Calculated properties

| Compound | Symmetry | System | Method | Result |
|---|---|---|---|---|
| LaIrIn4 | Pmma, #51 | 193Ir Mössbauer effect | r2SCAN | isomer shift against Ir metal (Ir) -0.37 mm/s |
| Rb2Na2IrO4 | P2_1/c, #14 | 193Ir Mössbauer effect | r2SCAN | isomer shift against Ir metal (Ir) 1.79 mm/s |
| Ba2IrPdN | P4/mmm | 193Ir Mössbauer spectrum | r²SCAN+rVV10 | isomer shift against Ir metal (Ir) 2.08 mm/s |
| Mg2ZrIr2 | Cmmm, #65 | 193Ir Mössbauer effect | r2SCAN | isomer shift against Ir metal (Ir) 0.76 mm/s |
| Zr6IrCu5 | Cmmm | 193Ir Mössbauer spectrum | r2SCAN | isomer shift against Ir metal (Ir) 2.37 mm/s |
| Eu2RhIrSn4 | Amm2, #38 | 193Ir Mössbauer effect | r2SCAN | isomer shift against Ir metal (Ir) -0.24 mm/s |
| MgTaCoIr | F-43m | 193Ir Mössbauer spectrum | r2SCAN | isomer shift against Ir metal (Ir) 1.69 mm/s |
| LiIrCdH6 | F-43m, #216 | 193Ir Mössbauer effect | r2SCAN | isomer shift against Ir metal (Ir) 0.39 mm/s; quadrupole splitting (Ir) 0.00 mm/s |
| NbRhIrIn | I-4m2, #119 | 193Ir Mössbauer effect | r2SCAN | isomer shift against Ir metal (Ir) 0.07 mm/s |
| Ba2AgIrO6 | Fm-3m, #225 | 193Ir Mössbauer effect | r2SCAN | isomer shift against Ir metal (Ir) 0.93 mm/s; quadrupole splitting (Ir) 0.00 mm/s |
| AcIrZn | P63/mmc | 193Ir Mössbauer spectrum | r2SCAN | isomer shift against Ir metal (Ir) 1.53 mm/s |
| NbIr3 | P6_3/mmc, #194 | 193Ir Mössbauer effect | r2SCAN | isomer shift against Ir metal (Ir) 0.60 mm/s |
| WCrIr2 | I4/mmm, #139 | 193Ir Mössbauer effect | r2SCAN | isomer shift against Ir metal (Ir) 1.01 mm/s |
| DyIr3B2 | P6/mmm, #191 | 193Ir Mössbauer effect | r2SCAN | isomer shift against Ir metal (Ir) 0.03 mm/s |
| Ti2Nb2Ir | I4/mmm, #139 | 193Ir Mössbauer effect | r2SCAN | isomer shift against Ir metal (Ir) 1.23 mm/s |
| TiFeIr4Zn2 | P4/mmm | 193Ir Mössbauer spectrum | r2SCAN | isomer shift against Ir metal (Ir) -0.31 mm/s |
| Y2HfIr2In3 | Amm2, #38 | 193Ir Mössbauer effect | r2SCAN | isomer shift against Ir metal (Ir) 1.58 mm/s |
| IrPd2In3 | Cmmm, #65 | 193Ir Mössbauer effect | r2SCAN | isomer shift against Ir metal (Ir) -1.27 mm/s |
| Mg3ZrIr4 | Im-3m | 193Ir Mössbauer spectrum | r2SCAN | isomer shift against Ir metal (Ir) 0.16 mm/s |
| Mg4IrSn | P-1, #2 | 193Ir Mössbauer effect | r2SCAN | isomer shift against Ir metal (Ir) 1.04 mm/s |
| Ca2IrSi | R3m, #160 | 193Ir Mössbauer effect | r²SCAN+rVV10 | isomer shift against Ir metal (Ir) 1.44 mm/s |
| Hf2RhIr | Pmmn, #59 | 193Ir Mössbauer effect | r2SCAN | isomer shift against Ir metal (Ir) 1.71 mm/s |
| Sc3IrGaAl2Ge2 | Amm2, #38 | 193Ir Mössbauer effect | r2SCAN | isomer shift against Ir metal (Ir) 0.87 mm/s |
| Ca3Ir2Zn3 | Pnma, #62 | 193Ir Mössbauer effect | r2SCAN | isomer shift against Ir metal (Ir) 1.15 mm/s |